First-principles data

Calculations on the (0001) surface of Sr2Ca2Zn3 [R-3m] (8.8 Å film) with r2SCAN yield an E_surf of 0.3 J/m2.
With HSE06, we obtain for the (11-20) surface of YSeF (yttrium fluoroselenide) [P6_3/mmc] (9.9 Å film) an E_surf of 0.7 J/m2.
With EAM (force field), we obtain for the (100) surface of Pt2Pd2Ni5 [C2/m] (20.8 Å film) an E_surf of 1.9 J/m2.
With r2SCAN, we obtain for the (010) surface of La5NiTe2 [Pbam] (6.3 Å film) an E_surf of 0.7 J/m2.
Calculations on the (010) surface of HfTaNiSi2 [C2/m] (5.7 Å film) with PBEsol yield an E_surf of 2.7 J/m2.
With r2SCAN, we obtain for the (100) surface of Ti2CoIn [C2/m] (12.3 Å film) an E_surf of 1.7 J/m2.
Calculations on the (10-10) surface of Hf2Si (dihafnium silicide) [P-62m] (18.8 Å film) with WC (remark: doubtful: it includes the strain energy of another functional's geometry) yield an E_surf of 2.3 J/m2.
With r2SCAN+D3(BJ), we obtain for the (001) surface of alpha-silver metavanadate [C2/c] (7.9 Å film) (remark: doubtful: it includes the strain energy of another functional's geometry) an E_surf of 0.6 J/m2.
With r2SCAN+D3(BJ)-ATM, we obtain for the (010) surface of ordered InP0.5As0.5 [Cm] (4.2 Å film) (remark: doubtful: it includes the strain energy of another functional's geometry) an E_surf of 0.6 J/m2.
Calculations on the (001) surface of Ca6Pt5Au [Immm] (7.3 Å film) with r2SCAN yield an E_surf of 0.9 J/m2.
Calculations on the (11-20) surface of Co3Ag3Cu [R3m] (4.0 Å film) with r2SCAN yield an E_surf of 1.4 J/m2.
Calculations on the (111) surface of Mg3Ga [Pm-3m] (10.0 Å film) with HSE06 (remark: doubtful: it includes the strain energy of another functional's geometry) yield an E_surf of 0.6 J/m2.